{"compound": "Ni(HSO₄)(H₂O)₅⁺ (aq)", "system": "octahedral, triplet, ligand bound by 1 sulfuryl O, protonated at sulfuryl O; ligand, in any protonation state: sulfate", "method": "B3LYP-D4/C-PCM with no outer waters", "O–H bond length for the most positively charged H [Å]": 0.973, "vibrational zero-point energy [kJ/mol]": 404.3, "CN of Ni": 6}